First-principles data

| Formula | Symmetry | Case | Theory | Strain energy per atom [meV atom⁻¹] | Half-trace of the in-plane stress tensor (compression negative) [GPa] |
|---|---|---|---|---|---|
| Au4V | I4/mmm | +3% biaxial strain parallel to (001), zero out-of-plane strain | MACE-MPA-0 (machine-learned potential) | 22.38 | 6.261 |